Computed values

1. SrTiPt2Ga (No. 119), (001) in-plane biaxial strain of -1%: r²SCAN (remark: without LO-TO splitting) highest optical phonon frequency at Γ 249 1/cm
2. Ni2AgGa2 (No. 164): HSE B0 121 GPa
3. ordered Ga0.25Al0.75N (No. 160), (0001) in-plane biaxial strain of +1%: CHGNet 0.3.0+D3(BJ) (machine-learned potential) cell volume per atom 10.8 Å³ per atom
4. BeO (No. 136), under 2.5 GPa: PET-OMat-S (machine-learned potential) isotropic average of the lattice thermal conductivity tensor at 300 K 201.8 W/(m·K), lattice thermal conductivity perpendicular to the c axis at 300 K 156.8 W/(m·K), phonon thermal conductivity along the c-axis at 300 K 291.9 W/(m·K), mean phonon thermal conductivity κph at 300 K, excluding phonon-isotope scattering 203.7 W/(m·K) [observed: BeO (P63mc) at ambient pressure: thermal conductivity 240 W/(m K) (298 K); BeO (alpha, P63mc) at ambient pressure: thermal conductivity 2.72 W/(cm K) (300 K); BeO (bromellite, P63mc) at ambient pressure: thermal conductivity 370 W/(m K) (in the basal plane)]
5. CdSc2Ag (No. 123): MS2 cell volume per atom 20.6 Å³ per atom
6. ordered PtGe0.5Si0.5 (No. 225), using the Ru2GeSi cell parameters: WC calculated band gap Eg 0.00 eV
7. Cs2K2Mg4SbAs3 (I4mm), +1.5% biaxial strain in the (001) plane: r²SCAN lowest zone-centre optic mode frequency (negative when imaginary) 49.39 1/cm
8. KBaBO3 (No. 12): SevenNet-0 (machine-learned potential) cell volume per atom 16.1 Å³ per atom
9. BaNiO3 (No. 186), (0001) in-plane biaxial strain of +2%: WC calculated band gap Eg 1.22 eV
10. CoSnCl5F (P1), at 2 GPa: HSE maximum atom-resolved spin moment 2.683 μB
11. SmYO2Br2 (No. 74): r2SCAN+D3(BJ) cell volume per atom 20.3 Å³ per atom
12. Pb5Sb2OTe (No. 123): r²SCAN mass density 8.627 g/cc, nearest-neighbor distance averaged over all atoms 2.879 Å, lattice constant a 4.856 Å, c-axis length 11.61 Å, mean first-shell distance ⟨R⟩ for the Pb site 2.986 Å
13. ordered Mg0.5Zn0.5S (No. 156), (0001) in-plane biaxial strain of -1.2%: GGA-PBEsol calculated smallest direct gap 2.436 eV
14. ordered Si1.5Ge0.5C (No. 8): PET-MAD-S 1.6 (machine-learned potential) cell volume per atom 14.0 Å³ per atom
15. ordered HgS0.25Se0.5Te0.25 (No. 156): PET-OMat-S (machine-learned potential) B0 40 GPa
16. In2BAl2Sb5 (No. 44): r2SCAN+SOC cell volume per atom 29.0 Å³ per atom
17. BiInSb2S6 (No. 8), under 8 GPa: HSE06+D3(BJ) cell volume per atom 20.5 Å³ per atom
18. Cs2RbTlF4 (No. 10): PBEsol+D3(BJ) me* 0.59 mₑ
19. CsGaGeSeS3 (No. 1): r2SCAN+D3(BJ)-ATM (remark: doubtful: it includes the strain energy of another functional's geometry) E_form -0.83 eV atom⁻¹
20. Pt2HfGe2 (No. 139): HSE12s cell volume per atom 17.3 Å³ per atom
21. CoNiAg4 (No. 123): TM N(E) within ~0.2 eV of EF 0.655 states/eV per atom, spin polarization near EF -36.82 %, maximum atom-resolved spin moment 1.900 μB
22. ZrCu2Al (No. 194): r²SCAN mass density 6.671 g/cc, nearest-neighbor distance averaged over all atoms 2.571 Å, lattice constant a 4.198 Å, c-axis length 8.001 Å, Al-site bond length averaged over the 6 nearest neighbours 2.525 Å
23. Sc3AlAsS3 (No. 71): GGA-PBEsol B0 92 GPa
24. Ga2GeS (No. 122), under 4 GPa: MS2 calculated smallest direct gap 1.398 eV
25. ordered GaSe0.75S0.25 (No. 186), (0001) in-plane biaxial strain of -2.4%: r2SCAN+D3(BJ) strain perpendicular to the (0001) plane 1.305 %
26. ordered CuGaSe1.5S0.5 (No. 5), under 3 GPa: HSE calculated smallest direct gap 1.718 eV [observed: CuGaSe1.5S0.5 (alloy, I-42d) at ambient pressure: optical gap 1.67 eV (absorption)]
27. MgGa4O7 (No. 15), under 3 GPa: GGA-PBEsol calculated band gap Eg 2.73 eV
28. Ba3P2 (No. 164): DFT-LDA E_form -1.02 eV atom⁻¹ [observed: Ba3P2 (phase not stated): formation enthalpy -118 kcal/mol (298 K)]
29. ordered Zr0.5Ti0.5TaMo3 (No. 38), (001) in-plane biaxial strain of -1.5%: r²SCAN cell volume per atom 16.4 Å³ per atom
30. Zr6AuSn (No. 200): PET-OMat-S (machine-learned potential) lowest zone-centre optic mode frequency (negative when imaginary) 89.52 1/cm
31. MgB2O4 (No. 66): B3LYP cell volume per atom 8.4 Å³ per atom
32. Rb2NaRhI6 (P-3m1): r²SCAN (remark: doubtful) me* 0.85 mₑ